DFT results

Task: estimate the r²SCAN+rVV10 result for La2SnSe (space group Cmcm).
Answer: La 5d orbital occupancy per atom 2.2, mean energy of the filled lanthanum 5d states measured from the Fermi level -2.46 eV, La 4f orbital occupancy per atom 0.1, mean energy of the filled lanthanum 4f states measured from the Fermi level -2.09 eV, Sn 5s orbital occupancy per atom 1.3 and mean energy of the filled tin 5s states measured from the Fermi level -7.35 eV

Q: What does r²SCAN+rVV10 give for LiBiO2 (space group P4/nmm)?
A: The Bi 6s orbital occupancy per atom is 1.7, the bismuth 6s band centre (filled states only, valence band top at zero) is -8.83 eV, the Bi 6p orbital occupancy per atom is 1.5, the bismuth 6p band centre (filled states only, valence band top at zero) is -3.79 eV, the O 2p orbital occupancy per atom is 5.1 and the oxygen 2p band centre (filled states only, valence band top at zero) is -2.60 eV.

Q: What does r2SCAN give for orthorhombic SrMg2MnSe4 (space group Cmcm)?
A: The Mn 3d orbital occupancy per atom is 5.4, the manganese 3d band centre (filled states only, valence band top at zero) is -2.63 eV, the Se 4p orbital occupancy per atom is 5.3 and the selenium 4p band centre (filled states only, valence band top at zero) is -2.25 eV.

Task: estimate the r²SCAN+U result for Ag2ZnCoF6 (space group P21/c).
Answer: F 2p orbital occupancy per atom 5.7 and fluorine 2p band centre (filled states only, valence band top at zero) -4.00 eV